First-principles data

compound	space group	case	functional	remark	surface energy σ [J/m2]
Ta6VFe	I4/mmm	(100) surface, 11.2 Å film	DFT (r2SCAN)	-	2.66
Cs2TaBr2I4(110) surface	C2/m	12.9 Å thick	DFT (r2SCAN)	doubtful: it includes the strain energy of another functional's geometry	0.07
ordered In0.2Ga0.8Sb(100) surface	Imm2	8.8 Å thick	PET-OMAD-S (machine-learned potential)	-	0.48
ScPdP(10-10) surface	P-62m	17.0 Å thick	PET-OMAD-S (machine-learned potential)	-	1.71
InSeO3F(001) surface	P-1	13.1 Å thick	SevenNet-l3i5 (machine-learned potential)	-	0.23
Hf3Mn2Pd	P4/mmm	(101) surface, 9.0 Å film	DFT (r2SCAN)	-	1.87
TiPtAuCu(100) surface	I-4m2	7.8 Å thick	EAM (force field)	-	1.59
AgCuNiSn(010) surface	Ama2	4.5 Å thick	HSEsol	doubtful: it includes the strain energy of another functional's geometry	1.03